r2SCAN run on rhombohedral Zr₅C₄(101̄4) surface (R3̄m, #166), top layer Zr (out of ZrC), then C (out of ZrC), Zr (out of ZrC), C (out of ZrC) and Zr finished: workfunction = 3.53 eV
r2SCAN run on monoclinic NiIr(100) surface (C2/m, #12), top layer NiIr, then NiIr finished: workfunction = 5.25 eV
r2SCAN run on cubic Ni₈N(100) surface (Fm3̄m, #225), top layer Ni₄N, then 4 Ni finished: workfunction = 5.08 eV
r2SCAN run on ScHf2Zr3N6 (C2/m), (10-1) surface, ending in ScHf2Zr3N6 over ScHf2Zr3N6 finished: workfunction = 2.04 eV
r2SCAN run on LaMnNiGe2 (I-4m2), (101) surface, ending in half a plane of La over Mn finished: workfunction = 2.84 eV
r2SCAN run on trigonal Ti₃O(101̄0) surface (P312, #149), top layer Ti₆O₂, then Ti₆O₃ finished: workfunction = 3.13 eV
r2SCAN run on TaNb2B4 (Immm), (011) surface, ending in Nb over Ta finished: workfunction = 4.09 eV
r²SCAN+rVV10 run on monoclinic Cu₂SiTe₃(021) surface (Cc, #9), top layer Te, then Cu, Te and Si finished: workfunction = 4.39 eV
r2SCAN run on tetragonal ZrVGe(103) surface (I4/mmm, #139), top layer V, then Ge finished: workfunction = 4.01 eV
r2SCAN run on rhombohedral Nb₇Co₆(101̄1) surface (R3̄m, #166), top layer Nb, then Co finished: workfunction = 4.27 eV
r2SCAN run on Ce3BeCrS7 (P63), (10-11) surface, ending in S over Be, half a plane of S, S and Ce finished: workfunction = 4.54 eV
r2SCAN run on tetragonal La₂RuRh₃As₄(112) surface (P4̄m2, #115), top layer RhAs, then La₂RuRhAs₂ finished: workfunction = 3.99 eV
r²SCAN+rVV10 run on AuTaTe5 (Cmcm), (010) surface, ending in Te over 4 Te finished: workfunction = 4.59 eV
r2SCAN run on rhombohedral PtGaO₂(0001) surface (R3̄m, #166), top layer Pt, then O finished: workfunction = 5.24 eV
r2SCAN run on Sc2Mg2Ag2AuZn (P-4m2), (001) surface, ending in AgAu over ScMg finished: workfunction = 4.21 eV
r2SCAN run on Mg17GaAl11 (Cm), (001) surface, ending in 2 Mg over 2 Al, Mg, 2 Mg, Mg and 3 Al finished: workfunction = 3.77 eV
r²SCAN+rVV10 run on orthorhombic Tb₆CoTe₂(011) surface (Pmc2₁, #26), top layer Tb, then Tb and 2 Te finished: workfunction = 3.19 eV
r2SCAN run on NbRu (P4/mmm), (110) surface, ending in NbRu over NbRu finished: workfunction = 4.32 eV
r2SCAN run on hexagonal Zr₅CuBi₃(0001) surface (P6₃/mcm, #193), top layer ZrCu (out of Zr₂Cu), then Zr₃Bi₃ finished: workfunction = 3.41 eV
r2SCAN run on tetragonal SrCu₄Sn₂(110) surface (I4/mcm, #140), top layer 2 Sr, then Sn finished: workfunction = 2.41 eV
r2SCAN run on orthorhombic V₅B₆(001) surface (Cmmm, #65), top layer V₂B₄, then V₃B₂ finished: workfunction = 4.61 eV
r2SCAN run on trigonal Ti₉O₂N₄(101̄0) surface (P3̄c1, #165), top layer Ti₃N₂, then Ti₃N₂ finished: workfunction = 3.42 eV
r2SCAN run on Sc16O15 (R-3m), (10-11) surface, ending in 4 Sc over 4 O, 4 Sc, 4 O, 4 Sc and 4 O finished: workfunction = 3.23 eV
r2SCAN run on tetragonal Ba₂LaB₁₈(100) surface (P4/mmm, #123), top layer Ba₂La, then 3 B finished: workfunction = 1.70 eV
r2SCAN run on tetragonal URuSb₂(001) surface (P4/nmm, #129), top layer a half layer of Sb, then U finished: workfunction = 4.69 eV
r2SCAN run on monoclinic Ru₂Si(201̄) surface (C2/m, #12), top layer RuSi, then Ru finished: workfunction = 5.03 eV
r2SCAN run on cubic copper aluminate(110) surface (Fd3̄m, #227), top layer O, then Al finished: workfunction = 6.20 eV
r2SCAN run on tetragonal Zr₄CN(101) surface (I4₁md, #109), top layer N, then Zr and Zr₂N finished: workfunction = 3.60 eV
r2SCAN run on hexagonal Y₅Ge₃C(101̄2) surface (P6₃/mcm, #193), top layer a half layer of C, then Ge finished: workfunction = 3.33 eV
r2SCAN run on tetragonal Co₄Si(110) surface (I4/m, #87), top layer Si, then Co finished: workfunction = 4.91 eV
r2SCAN run on Zr5Al3 (P63/mcm), (0001) surface, ending in half a plane of Zr over Zr3Al3 finished: workfunction = 3.53 eV; vs experiment: Zr5Al3 (phase not stated): work function = 3 eV (1550 K, approximate)
r2SCAN run on orthorhombic SrMg₂Au(001) surface (Cmcm, #63), top layer Mg, then SrAu finished: workfunction = 3.28 eV